Q: What does PBE+D3(BJ) give for triclinic AsIn₅NP₃ in P1 (P1 ordered phase)?
A: The E_f is -0.09 eV/atom.

Q: What does PET-OMAD-S (machine-learned potential) give for ZrMoPI in Pmm2 (remark: doubtful: it includes the strain energy of another functional's geometry)?
A: The E_f is -0.44 eV/atom.